- ordered AgAl₀.₅Ga₀.₅Se₂ [I4̄, tetragonal]: r2SCAN meta-GGA mean atomic volume 24.7 A^3/atom